DFT results

DFT-r2SCAN predicts that orthorhombic Mo2 Nb3 Ru1 (Cmmm) (-0.75% biaxial strain in the (001) plane) has a longest distance from Ru to its first shell of neighbours of 2.776 Å and a strain normal to the (001) plane of 0.497 %.
PET-MAD-S 1.6 (machine-learned potential) gives monoclinic As1 Ba2 Bi1 Zn1 (P2_1/m) (-2% biaxial strain in the (010) plane) an energy relative to the unstrained cell of 4.954 meV/atom and a mean in-plane stress, positive in tension of -1.111 GPa.
DFT-PBEsol predicts that monoclinic Bi1 In1 Se2 (C2/c) has a density of states within about 0.2 eV of the Fermi level of 0.190 states/eV per atom.
mBJ predicts that Ga2SnSi3O11 (P1) has a calculated band gap of 4.3 eV.
PBEsol+DMFT gives tetragonal manganese dibromide (MnBr2) (P4/nbm) a largest lasting moment of a d shell in the paramagnet of 4.902 μB and a largest instantaneous moment of a d shell of 4.911 μB.
DFT-PBEsol predicts that monoclinic Cu1 Fe1 Ni2 Pt1 (Cm) (R3m order with 20% unlike pairs) has a density of 11.95 g/cm³ and a mean distance to the nearest neighbour of 2.493 Å.
SevenNet-l3i5 (machine-learned potential) gives Ba2Ru4As3P (Amm2) a bulk modulus of 73 GPa.
DFT-r2SCAN predicts that orthorhombic Ag3 Fe4 Pt2 (Imm2) (on the lattice of Fe4Ni3Pt2) has a net magnetic moment of 1.3 μB/atom.
DFT-r2SCAN gives Fe3Ni5 (R-3m) (+1.6% biaxial strain in the (0001) plane) a volume of 11 Å³/atom.
optB86b-vdW predicts that tetragonal Ag1 Lu1 P2 (P4/nmm) (on the lattice of LuCuP2) has a density of states within about 0.2 eV of the Fermi level of 0.290 states/eV per atom.
DFT-PBEsol predicts that rhombohedral Cr1 Ge1 V6 (R-3) has a density of states within about 0.4 eV of the Fermi level of 0.952 states/eV per atom.
LAK predicts that orthorhombic Al2 La1 O6 Y1 (Imm2) (at 9 GPa) has a calculated smallest direct gap of 4.774 eV.